Task: estimate the RPBE//rev-vdW-DF2 result for CH3CCHC(CH2)O* → CH2CCHC(CH2)O* + H* on the Al-terminated NiAl(100) surface (remark: not checked against measurements).
Answer: ΔEr (each adsorbed species calculated separately) -0.32 eV

Task: estimate the r²SCAN+rVV10//rev-vdW-DF2 result for hydrogen loss from adsorbed SiH2I2 (SiH2I2* → SiHI2* + H*) on the Si/Ti-terminated C54-TiSi2(131) slab with bulk axes a < b < c (remark: not checked against measurements; an adsorbate has partly split).
Answer: ΔEr (each adsorbed species calculated separately) -0.53 eV

Task: estimate the r²SCAN+rVV10 result for the reaction N-SiH2(NEt2)* + NH2 → N-SiH2(NEtCHMe)* + NH3 (hydrogen abstraction by a radical; following N-H* + SiH2(NEt2)2 → N-SiH2(NEt2)* + HNEt2; the grafted Si is bonded to one NH of the surface) on β-Si3N4(0001) with 6.0 NH2 and 6.0 NH per nm² (1.50 nm² cell) (remark: not checked against measurements).
Answer: final-state energy with the by-product desorbed, referenced to the isolated reactants -0.80 eV, energy of the adsorbed products relative to the separated reactants, prior to desorption -0.96 eV and energy change on desorption of the product molecule (adsorbed → gas) 0.16 eV

Q: What does r²SCAN+rVV10//rev-vdW-DF2 give for the dissociation of adsorbed HI into adsorbed H and I on the Si-terminated (112) surface of tetragonal WSi2 at an initial oxygen coverage of 14.5 atoms/nm² (in-plane cell area 1.24 nm²) (remark: not checked against measurements; the surface itself rearranges; the layer rearranges into a lower form than its reference; the layer has a lower arrangement that the search missed; may include a further rebuilding of the surface)?
A: The ΔEr (each adsorbed species calculated separately) is -0.96 eV.

Task: estimate the optB88-vdW//rev-vdW-DF2 result for N2* → 2 N* on NH-precovered Ir(211) (9.1 NH/nm²) (in-plane cell area 1.09 nm²) (remark: not checked against measurements; the layer rearranges into a higher form than its reference, and a lower one may exist).
Answer: ΔEr (each adsorbed species calculated separately) 1.68 eV

Task: estimate the r²SCAN+rVV10//rev-vdW-DF2 result for the reaction SiH3CH3* → CH3* + SiH3* on Si-terminated CoSi2(111) precovered with 5.4 CH3 per nm² (in-plane cell area 1.12 nm²) (remark: not checked against measurements; the surface itself rearranges; the layer rearranges into a lower form than its reference).
Answer: ΔEr (each adsorbed species calculated separately) -0.92 eV

Q: What does r²SCAN+rVV10//rev-vdW-DF2 give for cyclo[CCCH2CHCCHCHCH]_ad + O_ad → cyclo[CCCHCHCCHCHCH]_ad + OH_ad on the (100) surface of Rh (remark: not checked against measurements)?
A: The ΔEr (each adsorbed species calculated separately) is 0.01 eV.

Task: estimate the r²SCAN+rVV10//rev-vdW-DF2 result for the reaction Al(iPr-amd)* → Al* + iPr-amd* on Al-terminated Ni2Al3(10-11) (iPr-amd: N,N'-diisopropylacetamidinate) (remark: this method puts whole depositions too far uphill).
Answer: ΔEr (each adsorbed species calculated separately) -0.72 eV

Q: What does PBE0-D3(BJ) on r²SCAN+rVV10 geometries give for the reaction Ti-O + H2 → Ti-H + H-O of one molecule with one Ti-O bond in amorphous SrTiO3 (at one 1.74 Å bond picked as typical, with the attacked Ti bonded to 5 O, and the leaving O to 1 Ti and 3 Sr at angles of 111°, 127° and 142° to the bond) (remark: the same calculation in r2SCAN+rVV10 missed its lab check on reaction energies; a learned potential made the glass; other bonds change too; the search is unsure in glasses with a metal; reducing the cations instead may be far more favourable; the attacked bond doesn't fully break)?
A: The reaction energy relative to the gas-phase molecule and the pristine glass (negative = exothermic) is 0.58 eV.

Q: What does rev-vdW-DF2 give for the reaction H2O* + O* → 2 OH* on Al/Cu-terminated θ-CuAl2(101) (remark: not checked against measurements)?
A: The ΔEr (each adsorbed species calculated separately) is -0.16 eV.

Q: What does rev-vdW-DF2 give for the surface step CH2CHCH2* + O* → CH2CHCH* + OH* on the (111) face of platinum (remark: not checked against measurements)?
A: The ΔEr (each adsorbed species calculated separately) is 0.16 eV.

Q: What does r²SCAN+rVV10//rev-vdW-DF2 give for the surface step HMeamd(a) → Meamd(a) + H(a) on a RuAl(110) slab terminated by both Al and Ru (HMe-amd: N,N'-dimethylacetamidine, Me-amd: N,N'-dimethylacetamidinate) (remark: not checked against measurements; the slab's lower magnetic state isn't used)?
A: The ΔEr (each adsorbed species calculated separately) is -0.35 eV.

Task: estimate the RPBE//rev-vdW-DF2 result for CH3CH2OH(a) → CH3CHOH(a) + H(a) on the Ru(0001) surface with a preadsorbed fluorine density of 11.8 atoms/nm² (in-plane cell area 1.02 nm²) (remark: not checked against measurements; includes a transfer of charge that depends on the cell, and is probably overstated).
Answer: ΔEr (each adsorbed species calculated separately) -0.02 eV

Q: What does RPBE//rev-vdW-DF2 give for the reaction SiH3CH3* → SiH2CH3* + H* on Si-terminated tetragonal MoSi2(112) precovered with 3.6 (Cp) per nm² (in-plane cell area 1.65 nm²) (remark: not checked against measurements; the layer rearranges into a higher form than its reference, and a lower one may exist; the search may have missed a lower arrangement of the layer)?
A: The ΔEr (each adsorbed species calculated separately) is 0.63 eV.

Q: What does optB88-vdW//rev-vdW-DF2 give for the reaction CHCHCH* → C2H2* + CH* on Al/Cu-terminated η2-CuAl(001) (axes b < c < a) (remark: not checked against measurements)?
A: The ΔEr (each adsorbed species calculated separately) is 0.53 eV.

Q: What does rev-vdW-DF2 give for the reaction Ti(CH3)2Cp2* + H* → Ti(CH3)Cp2* + CH4* on Si-terminated TiSi(210) (axes b < c < a) (remark: this method puts whole depositions too far uphill)?
A: The ΔEr (each adsorbed species calculated separately) is -0.95 eV.